DFT results

Sc-Pt-Au compound Sc3Pt2Au3 [P-62m] by r2SCAN meta-GGA -> real dielectric function ε1(633 nm) -2.1, imaginary part of the dielectric function at 633 nm 17
Bi3SbSe6 [P21/m] by r2SCAN+rVV10 -> 44 component of the elastic stiffness tensor in Voigt notation 2.6 GPa, 55 component of the elastic stiffness tensor in Voigt notation 16.1 GPa, 66 component of the elastic stiffness tensor in Voigt notation 21.8 GPa, 15 component of the elastic stiffness tensor in Voigt notation 4.1 GPa, 25 component of the elastic stiffness tensor in Voigt notation 4.8 GPa, 35 component of the elastic stiffness tensor in Voigt notation -4.0 GPa
scandium hafnium nitride (ScHf5N5) [C2/m] by r2SCAN meta-GGA -> volume-specific absorption cross-section σ_abs/V of a small sphere in H₂O (400–700 nm) 24 μm²/μm³, volume-specific absorption cross-section σ_abs/V of a small sphere in H₂O (700–1350 nm) 5.2 μm²/μm³
AsLa3Te6 [Cmc21] by r2SCAN+rVV10 shifted to the HSE06 gap -> computed absorption onset energy minus bandgap 0.18 eV, direct-transition absorption onset at α = 10 × 10⁴ cm⁻¹ 1.74 eV, α at 589 nm (direct transitions only) 19 per μm, η_max of an ideal 0.5 μm thick solar cell (direct transitions only) 27.2 %